Computed values

cubic manganese silicide (Mn23Si6) (space group #225), at 1.5 GPa by r²SCAN (remark: doubtful) => bulk modulus 98 GPa
tetragonal MoNi2Ga intermetallic (space group #123) by r²SCAN => bulk modulus 215 GPa
tetragonal calcium lanthanum cobalt arsenide (CaLaCo4As4) (space group #123) by HSE06 => bulk modulus 99 GPa
cubic ruthenium germanide (Ru3Ge) (space group #225) by r²SCAN (remark: doubtful: the cell is unstable against strain in DFT) => bulk modulus 227 GPa
Pb3SnTe4 (space group Cmmm) by r²SCAN => bulk modulus 42 GPa
orthorhombic Sr4Al5Ga intermetallic (space group #38) by r²SCAN => bulk modulus 37 GPa
Rb3K2CuAsP (space group R-3m), R-3m order with 100% unlike pairs by PET-MAD-S 1.6 (machine-learned potential) => bulk modulus 20 GPa
Y6Ga3O2 (space group I4/mmm) by r²SCAN => bulk modulus 78 GPa